{"compound": "cubic Be₃HgS₄", "space_group": "P4̄3m, #215", "method": "PBEsol+D3(BJ)", "E_f [eV per atom]": -0.86}
{"compound": "tetragonal Nb₂Ru₃Ti₂W", "space_group": "I4mm, #107", "method": "HSE12s", "electronic DOS in a window of about ±0.4 eV centered on the Fermi energy [states/eV per atom]": 0.333}
{"compound": "MgPb3S2SeTe", "space_group": "I4mm", "system": "+1.6% uniaxial strain along [110], other dimensions held", "method": "r²SCAN", "absorption edge at α = 10 μm⁻¹ [eV]": 1.804, "spectral reflectance at 589 nm [%]": 42.96, "refractive index n (λ = 589 nm)": 4.541, "optical extinction coefficient at a wavelength of 589 nm": 1.068, "refractive index n (λ = 193 nm)": 1.307, "optical extinction coefficient at a wavelength of 193 nm": 1.863}
{"compound": "monoclinic AlGa₂P₃", "space_group": "Cm, #8", "system": "at p = 1 GPa", "method": "GGA-PBEsol", "hole effective mass (harmonic mean over directions) [mₑ]": 0.310}
{"compound": "tetragonal CaFeGe₂Pt", "space_group": "I4̄m2, #119", "system": "in the CaCuFeGe₂ lattice", "method": "PBEsol+DMFT", "calculated energy gap [eV]": 0.00}
{"compound": "tetragonal HfInPd₂", "space_group": "P4/mmm, #123", "system": "+0.8% equibiaxial strain in (001)", "method": "DFT-LDA", "cell volume per atom [Å3/atom]": 17.4}
{"compound": "C10H10F6ClN2P", "space_group": "C2/m", "system": "+1.5% shear strain between [100] and [010]", "method": "r2SCAN+rVV10", "remark": "doubtful", "hole effective mass (harmonic mean over directions) [mₑ]": 6.048}
{"compound": "rhombohedral COS", "space_group": "R3m, #160", "system": "at p = 1.5 GPa", "method": "DD-r2SCANH", "calculated energy gap [eV]": 7.80}
{"compound": "orthorhombic CdS₃Te₂Zn₄", "space_group": "Imm2, #44", "method": "GGA-PBEsol", "E_f [eV per atom]": -0.56}
{"compound": "cubic AgCu₄Dy", "space_group": "F4̄3m, #216", "method": "r²SCAN", "electronic DOS in a window of about ±0.2 eV centered on the Fermi energy [states/eV per atom]": 1.399, "spin polarization P close to the Fermi level [%]": -58.96, "maximum local spin moment [μ_B]": 4.754}
{"compound": "Cd3Zn5S4Se4", "space_group": "P3m1", "method": "Stillinger-Weber (force field)", "remark": "without LO-TO splitting", "maximum zone-center phonon frequency (no LO-TO splitting) [cm⁻¹]": 444}
{"compound": "tetragonal CoGe₄Hf₄Ni₃", "space_group": "I4̄2m, #121", "system": "-1% equibiaxial strain in (001)", "method": "r²SCAN", "electronic DOS in a window of about ±0.4 eV centered on the Fermi energy [states/eV per atom]": 0.561, "E_strain [meV atom⁻¹]": 2.882, "mean in-plane stress (negative in compression) [GPa]": -2.902}